DFT results

Within r²SCAN, Mn on the Si site at the coincidence interface between tetragonal MoSi2(110) and N-terminated TiN(111) (interfacial solute density of one atom per 0.71 nm², 4:9 surface cells in coincidence at 0.1°, TiN side strained by 0.9% and 0.6%) (remark: not checked against measurements; an idealized interface, with no sites tried inside the TiN; the host has moments that may be an artifact; the fracture surfaces are metastable) is found to have a free surface segregation energy, bulk MoSi2 substitutional site → MoSi2 fracture surface (negative when surface-bound) of -1.30 eV.